| Formula | Space group | Functional | Remark | Maximum zone-center phonon frequency (no LO-TO splitting) [cm-1] |
|---|---|---|---|---|
| MgInNO | #26 | r2SCAN | without LO-TO splitting | 598 |